* indium zinc oxide (amorphous, 1 In per 5 Zn), Zn atom (bonded to 4 O; 3.76 Å from the defect) at interstitial H (charge -1; as a hydroxyl; nearest metals Zn at 2.4 Å, Zn at 2.5 Å, Zn at 2.7 Å, Zn at 2.8 Å and Zn at 2.8 Å): r²SCAN (remark: not checked against measurements; a learned potential made the glass; it may ionize in a larger cell; metals trap two of the electrons, and in HSE06 such forms are almost never as stable as charge +1; without the cell's charged background, about 0.2 eV higher per unit of positive charge; with the core hole its sign may differ) initial-state Zn 1s core-level shift (CLS) from the mean Zn binding energy in the defect-free film 0.04 eV, defect-induced initial-state shift in the Zn 1s binding energy of the same atom -0.01 eV
* gallium zinc oxide (amorphous, 2 Ga per 1 Zn), Zn atom (bonded to 4 O; 3.27 Å from the defect) at interstitial H (charge -1; as a hydroxyl; nearest metals Zn at 2.3 Å, Ga at 2.4 Å, Zn at 2.9 Å, Ga at 2.9 Å and Ga at 3.1 Å): r²SCAN (remark: not checked against measurements; a learned potential made the glass; metals trap two of the electrons; includes a lasting rearrangement of the glass; without the cell's charged background, about 0.2 eV higher per unit of positive charge; with the core hole its sign may differ) initial-state Zn 1s core-level shift (CLS) from the mean Zn binding energy in the defect-free film -0.08 eV, defect-induced initial-state shift in the Zn 1s binding energy of the same atom -0.92 eV
* indium zinc oxide (amorphous, 1 In per 1 Zn), Zn atom (bonded to 5 O; 3.00 Å from the defect) at interstitial H (charge -1; as H on metal; nearest metals In at 1.8 Å, In at 1.9 Å, Zn at 2.9 Å, Zn at 3.0 Å and Zn at 3.2 Å): r²SCAN (remark: not checked against measurements; a learned potential made the glass; usually not the lowest form at this charge; without the cell's charged background, about 0.2 eV higher per unit of positive charge; with the core hole its sign may differ) initial-state Zn 1s core-level shift (CLS) from the mean Zn binding energy in the defect-free film -0.14 eV, defect-induced initial-state shift in the Zn 1s binding energy of the same atom -0.06 eV
* amorphous Ga-Zn oxide (Ga:Zn = 1:1), Zn atom (with a share of the trapped electrons; neighbours O at 1.95, 2.07 and 2.10 Å; nearest metal Ga at 2.43 Å; 1.54 Å from the defect) at an O vacancy (charge 0; the missing O was bonded to 1 Ga and 2 Zn; nearest metals Ga at 1.4 Å, Zn at 1.5 Å, Zn at 1.8 Å, Ga at 3.3 Å and Ga at 3.4 Å): r²SCAN (remark: not checked against measurements; a learned potential made the glass; with the core hole its sign may differ) initial-state Zn 1s core-level shift (CLS) from the mean Zn binding energy in the defect-free film 1.29 eV, defect-induced initial-state shift in the Zn 1s binding energy of the same atom 1.26 eV
* amorphous oxide with a metal composition of In:Ga:Zn = 2:1:2, Zn atom (bonded to 4 O; 3.63 Å from the defect) at an O vacancy (charge +2; the missing O was bonded to 1 In, 1 Ga and 1 Zn; nearest metals Ga at 1.9 Å, Zn at 2.0 Å, In at 2.6 Å, Ga at 3.3 Å and Ga at 3.3 Å): r²SCAN (remark: not checked against measurements; a learned potential made the glass; includes a lasting rearrangement of the glass; without the cell's charged background, about 0.2 eV higher per unit of positive charge; with the core hole its sign may differ) initial-state Zn 1s core-level shift (CLS) from the mean Zn binding energy in the defect-free film -0.12 eV, defect-induced initial-state shift in the Zn 1s binding energy of the same atom 0.27 eV
* amorphous oxide with a metal composition of In:Ga:Zn = 2:1:3, Zn atom (bonded to 3 O; 3.81 Å from the defect) at interstitial H (charge +1; as a hydroxyl; nearest metals Zn at 2.4 Å, Zn at 2.4 Å, In at 2.5 Å, In at 2.6 Å and In at 2.7 Å): r²SCAN (remark: not checked against measurements; a learned potential made the glass; without the cell's charged background, about 0.2 eV higher per unit of positive charge; with the core hole its sign may differ) initial-state Zn 1s core-level shift (CLS) from the mean Zn binding energy in the defect-free film 0.90 eV, defect-induced initial-state shift in the Zn 1s binding energy of the same atom 0.09 eV
* indium zinc oxide (amorphous, 1 In per 3 Zn), Zn atom (bonded to 4 O; 3.05 Å from the defect) at interstitial H (charge -1; as H on metal; nearest metals Zn at 1.6 Å, In at 1.9 Å, Zn at 2.7 Å, Zn at 3.0 Å and Zn at 3.1 Å): r²SCAN (remark: not checked against measurements; a learned potential made the glass; usually not the lowest form at this charge; without the cell's charged background, about 0.2 eV higher per unit of positive charge; with the core hole its sign may differ) initial-state Zn 1s core-level shift (CLS) from the mean Zn binding energy in the defect-free film 0.13 eV, defect-induced initial-state shift in the Zn 1s binding energy of the same atom -0.15 eV
* amorphous In-Ga-Zn oxide (In:Ga:Zn = 1:1:2), Zn atom (bonded to 4 O and 1 H; to 4 O without the defect; 1.74 Å from the defect) at an O vacancy holding two H (charge +2; as one H on metal and a hydroxyl; the missing O was bonded to 1 In, 1 Ga and 2 Zn; nearest metals Zn at 2.0 Å, Zn at 2.0 Å, In at 2.2 Å, Ga at 2.4 Å and Zn at 3.4 Å): r²SCAN (remark: not checked against measurements; a learned potential made the glass; without the cell's charged background, about 0.2 eV higher per unit of positive charge; with the core hole its sign may differ) initial-state Zn 1s core-level shift (CLS) from the mean Zn binding energy in the defect-free film 1.26 eV, defect-induced initial-state shift in the Zn 1s binding energy of the same atom 1.07 eV
* amorphous oxide with a metal composition of In:Ga:Zn = 1:3:6, Zn atom (bonded to 4 O; 3.47 Å from the defect) at an O vacancy holding one H (charge -1; as H on metal; the missing O was bonded to 1 Ga and 3 Zn; nearest metals Zn at 1.5 Å, Ga at 1.7 Å, Zn at 2.0 Å, Zn at 2.3 Å and Ga at 3.4 Å): r²SCAN (remark: not checked against measurements; a learned potential made the glass; metals trap two of the electrons, and in HSE06 such forms are almost never as stable as charge +1; without the cell's charged background, about 0.2 eV higher per unit of positive charge; with the core hole its sign may differ) initial-state Zn 1s core-level shift (CLS) from the mean Zn binding energy in the defect-free film -0.13 eV, defect-induced initial-state shift in the Zn 1s binding energy of the same atom -0.07 eV
* indium zinc oxide (amorphous, 2 In per 1 Zn), Zn atom (bonded to 4 O; 3.86 Å from the defect) at an O vacancy (charge 0; the missing O was bonded to 3 In; nearest metals In at 1.3 Å, In at 1.7 Å, In at 3.4 Å, Zn at 3.5 Å and In at 3.5 Å): r²SCAN (remark: not checked against measurements; a learned potential made the glass; the structure isn't a minimum in HSE06; it may ionize in a larger cell; includes a lasting rearrangement of the glass; with the core hole its sign may differ) initial-state Zn 1s core-level shift (CLS) from the mean Zn binding energy in the defect-free film 0.29 eV, defect-induced initial-state shift in the Zn 1s binding energy of the same atom 0.02 eV
* gallium zinc oxide (amorphous, 1 Ga per 2 Zn), Zn atom (bonded to 4 O; 3.61 Å from the defect) at an O vacancy (charge +2; the missing O was bonded to 1 Ga and 3 Zn; nearest metals Zn at 2.3 Å, Zn at 2.4 Å, Zn at 2.7 Å, Ga at 3.0 Å and Ga at 3.5 Å): r²SCAN (remark: not checked against measurements; a learned potential made the glass; without the cell's charged background, about 0.2 eV higher per unit of positive charge; with the core hole its sign may differ) initial-state Zn 1s core-level shift (CLS) from the mean Zn binding energy in the defect-free film 0.31 eV, defect-induced initial-state shift in the Zn 1s binding energy of the same atom 0.01 eV
* amorphous In-Ga-Zn oxide (In:Ga:Zn = 1:1:4), Zn atom (bonded to 4 O; to 5 O without the defect; 2.64 Å from the defect) at an O vacancy holding one H (charge +1; as H on metal; the missing O was bonded to 1 In, 1 Ga and 2 Zn; nearest metals Ga at 1.8 Å, Zn at 2.0 Å, In at 2.5 Å, Zn at 2.6 Å and Ga at 3.2 Å): r²SCAN (remark: not checked against measurements; a learned potential made the glass; without the cell's charged background, about 0.2 eV higher per unit of positive charge; with the core hole its sign may differ) initial-state Zn 1s core-level shift (CLS) from the mean Zn binding energy in the defect-free film 0.61 eV, defect-induced initial-state shift in the Zn 1s binding energy of the same atom 0.45 eV